DFT results

* YMgNi4 (F-43m), (111) surface, ending in half a plane of Mg over Ni: r²SCAN work function Φ 3.88 eV